1. stack of monoclinic HfO2(010) between TiN(001) electrodes with 7.5 more O per nm², IF2: DFT-r2SCAN (remark: one small model of the interface) areal density of electrode–oxide Ti-O bonds 22.5 per nm², average Ti-O bond length at the electrode/oxide interface, from electrode to oxide 1.97 Å
2. interstitial N at the NiAl(110)/Ru(0001) coincidence interface, Γ = 1/0.93 atoms/nm², 8:15 interface supercell, twisted by 30°, Ru lattice strained -0.2% and -2.2%: DFT-r2SCAN (remark: this method missed its lab check; an idealized interface, with no sites tried inside the Ru; the conductor would break within itself first) Rice-Wang strengthening energy per solute atom (positive = strengthening, negative = embrittling), solute remaining on the Ru surface -1.48 eV, change in work of separation per unit area (solute on the Ru fracture surface) -0.26 J/m²
3. second intermediate formed during Si–N scission of the Si3N4 model cluster Si(OH)$_{3}$-NH$_{2}$ by OH⁻ in water, 4 further explicit waters, etchant at 1 mol/L, associative path; at this point: adduct: ωB97M-V/SMD//B3LYP-D4 Si-N Wiberg bond order (bond to the leaving group) 0.40, IAO partial charge of the central Si 1.85 e, IAO charge on the leaving N -0.76 e
4. amorphous indium gallium zinc oxide with an atomic ratio of In:Ga:Zn = 1:1:4, O atom (bonded to 2 Ga and 1 Zn; 3.16 Å from the defect) at interstitial H (charge -1; as H on metal; nearest metals Ga at 1.6 Å, Zn at 2.6 Å, Zn at 2.9 Å, Zn at 3.0 Å and Zn at 3.0 Å): LAK on r2SCAN geometries (remark: such values missed their lab check; a learned potential made the glass; usually not the lowest form at this charge) C_Q(¹⁷O) 5.22 MHz
5. the gas-phase dissociative ionization e⁻ + AlH2F → AlHF + H⁺ + 2 e⁻: ωB97M-V//ωB97X-D3(BJ) (remark: not checked against measurements) thermochemical threshold at 0 K 17.08 eV
6. amorphous indium gallium zinc oxide with an atomic ratio of In:Ga:Zn = 2:1:1, O atom (bonded to 1 In, 1 Ga and 1 Zn; 2.67 Å from the defect) at interstitial H (charge -1; as a hydroxyl; nearest metals Ga at 2.4 Å, In at 2.7 Å, In at 2.9 Å, Zn at 2.9 Å and In at 3.1 Å): DFT-r2SCAN (remark: such values missed their lab check; a learned potential made the glass; the structure isn't a minimum in HSE06; it may ionize in a larger cell; metals trap two of the electrons, and in HSE06 such forms are almost never as stable as charge +1; includes a lasting rearrangement of the glass) C_Q(¹⁷O) 5.61 MHz, quadrupolar asymmetry 0.20
7. Mo (molybdenum) (#229), unsupported (111) film with a thickness of 0.73 nm, made, 8-atomic-layer slab, ordered Cl adsorption on the top side at a coverage of 5.8 × 10¹⁴ atoms/cm², conduction along [10$\bar{1}$] at 300 K: DFT-r2SCAN (remark: not checked against measurements) ballistic conductance per unit width at E − E$_{F}$ = -0.2 eV 5.85 G₀/nm, ballistic conductance per unit width at E − E$_{F}$ = -0.1 eV 5.98 G₀/nm, ballistic conductance per unit width at E − E$_{F}$ = +0.1 eV 4.86 G₀/nm, ballistic conductance per unit width at E − E$_{F}$ = +0.2 eV 3.33 G₀/nm
8. Ga-doped monoclinic Hf$_{0.5}$Zr$_{0.5}$O$_{2}$ (P21/c) with Ga on 6.25% of cation sites and charge-compensating vacancies on 1.56% of O sites, in-plane lattice fixed to the polar phase's (111) plane at -1% biaxial strain, most stable orientation of this phase, one Hf$_{15}$Zr$_{15}$Ga$_{2}$O$_{63}$ special quasirandom structure: r2SCAN+rVV10 (remark: the monoclinic phase is strongly distorted) theoretical density 7.823 g/cm3, effective polar optical phonon frequency 275 cm-1